Simulation summary

Formula & Symmetry & System & Functional & Remark & Result \\
\hline
dissociation of gaseous C2F3Br into CFBr and CF2 & - & parent molecule: bromotrifluoroethylene & r²SCAN-D4//ωB97X-D3(BJ) & not checked against measurements & D_0 3.74 eV \\
LaRhIn5 & P4/mmm & r2SCAN structure & r2SCAN & - & average Fermi velocity 8.46 ×10⁵ m/s \\
TaB2 & P6/mmm & Cu diffusing by the vacancy mechanism, substituting for Ta, as a complex with a vacant Ta site & r2SCAN & not checked against measurements; the ideal crystal is unstable in this method & solute–vacancy binding enthalpy at 0 K (positive when the pair is bound) 0.17 eV \\
H elimination from adsorbed cyclo[CH2CH2CH2CHCH] to adsorbed cyclo[CH2CH2CHCHCH] plus adsorbed H on the Si-terminated CoSi2(111) surface & - & - & harmonic transition-state theory on RPBE//rev-vdW-DF2 & - & log10 of the reverse rate coefficient in s⁻¹ per surface site at 300 °C, for unit coverages of the reacting species 9.0; log10 of the fraction of gas-phase collisions with the surface that lead to reaction at 300 °C -12.6 \\
single rhodium atom on the (100) face of molybdenum & - & - & RPBE & the same calculation in r2SCAN+rVV10 missed its lab check on barriers; probably depends on the cell's size & E_a for exchange with a surface atom 0.973 eV \\
gas-phase reaction Ti(OMe)4 + H2 → TiH(OMe)3 + MeOH & - & - & r²SCAN-D4//PBE0-D3(BJ) & not checked against measurements; the saddle lies below the separated products & enthalpy of activation at 298 K (one step, relative to separated reactants) 126.8 kJ/mol \\
amorphous In-Ga-Zn oxide (In:Ga:Zn = 1:1:2) & - & O atom (bonded to 1 In, 1 Ga and 2 Zn; 3.80 Å from the defect) at interstitial H (charge +1; as a hydroxyl; nearest metals Zn at 2.3 Å, Ga at 2.4 Å, Ga at 2.7 Å, Zn at 2.9 Å and Zn at 3.1 Å) & LAK on r²SCAN geometries & such values missed their lab check; a learned potential made the glass; includes a lasting rearrangement of the glass & NQCC C_Q for ¹⁷O -2.14 MHz \\
gas-phase protolysis NiCp2 + HCOOH → Ni(HCOO)Cp + CpH & - & - & r²SCAN-D4//ωB97X-D3(BJ) & the same calculation in ωB97M-V missed its lab check on activation energies & enthalpic barrier at 298 K from infinitely separated reactants along the triplet reaction path 46.6 kJ/mol \\